Calculated properties

Compound, Space group, Method, Density of states within about 0.4 eV of the Fermi level [states/eV per atom]
RhGe4, P3121, HISS, 0.178